Computed values

BaFeSeO6 (No. 149); rSCAN (remark: doubtful: it includes the strain energy of another functional's geometry); enthalpy of formation: -1.63 eV per atom
Sn5C4O (No. 166); r2SCAN+D3(BJ)-ATM; enthalpy of formation: 0.76 eV per atom
YZrNO2 (I212121); SevenNet-0 (machine-learned potential); enthalpy of formation: -2.72 eV per atom
Y5ScGa2O2 (No. 38); hybrid DFT (HSE06); enthalpy of formation: -1.53 eV per atom
AgInGeSe4 (No. 82); DFT-LDA (remark: doubtful: it includes the strain energy of another functional's geometry); enthalpy of formation: -0.29 eV per atom
Ga6As5Sb (No. 156); DFT (PBEsol); enthalpy of formation: -0.26 eV per atom
Co2PtTiSi2 (No. 115); DFT (r2SCAN); enthalpy of formation: -0.23 eV per atom
Zn2CdS3 (No. 36); MACE-MPA-0+D3(BJ) (machine-learned potential); enthalpy of formation: -0.80 eV per atom